{"compound": "α-cristobalite SiO2(101) with 4.9 single silanols per nm²", "system": "etch step (*O)3SiH + HF(g) → (*O)3SiF + H2(g) (HF replacing H), 1.63 nm² cell", "method": "r2SCAN+rVV10", "Si-F distance at the transition state (a bond that the reaction forms) [Å]": 2.17, "H-H distance at the transition state (a bond that the reaction forms) [Å]": 0.88, "scissile F–H bond length in the transition structure [Å]": 1.32, "scissile Si–H bond length in the transition structure [Å]": 1.70, "lower-bound value of the transition structure's imaginary frequency [1/cm]": 718}
{"compound": "Si(100)-(2×1):Cl with one Cl on each dimer atom", "system": "etch step (*Si)2(*SiCl)Si• + C2F6(g) → (*Si)2(*SiCl)SiF + CF3(CF2)(g) (the dangling bond taking F from C2F6), surface unit cell of 1.18 nm²", "method": "r2SCAN+rVV10", "r(Si-F) at the TS, bond formed [Å]": 1.99, "F-C separation at the saddle point (bond broken in the reaction) [Å]": 1.70, "lower bound for the TS imaginary mode (magnitude) [1/cm]": 679}
{"compound": "(100)-oriented Si₀.₅Ge₀.₅ with every surface dimer passivated as Si–OH and Ge–H, on alternate sides of the dimer row", "system": "etch step (*Ge)(*GeH)(*Si)Si(OH) + HF(g) + H2O(g) → (*GeH)(*Si)SiF(OH) + *GeH + H2O(g) (HF breaking the Si-Ge back bond, with H2O as the proton's relay), reacting Si initially bonded to O (1.66 Å), Si (2.36 Å), Ge (2.39 Å) and Ge (2.47 Å), breaking the 2.39 Å bond, cell area 1.22 nm²", "method": "r2SCAN+rVV10", "remark": "one random arrangement of the alloy", "Si-F distance at the transition state (a bond that the reaction forms) [Å]": 2.98, "O-H distance at the transition state (a bond that the reaction forms) [Å]": 1.09, "Ge-H distance at the transition state (a bond that the reaction forms) [Å]": 1.72, "scissile F–H bond length in the transition structure [Å]": 1.30, "scissile O–H bond length in the transition structure [Å]": 1.59, "scissile Si–Ge bond length in the transition structure [Å]": 2.70}
{"compound": "NH₂/NH-terminated β-Si₃N₄(0001) (6.0 NH₂/nm², 6.0 NH/nm²)", "system": "etch step (*N)2(*NH)SiF + HF(g) → (*N)2SiF2···*NH2 (HF adding across the Si-N back bond (to *NH); biaxially strained by -4%), 1.38 nm² supercell", "method": "r2SCAN+rVV10", "Si-F distance at the transition state (a bond that the reaction forms) [Å]": 2.26, "N-H distance at the transition state (a bond that the reaction forms) [Å]": 1.05, "scissile F–H bond length in the transition structure [Å]": 1.49, "lower-bound value of the transition structure's imaginary frequency [1/cm]": 264}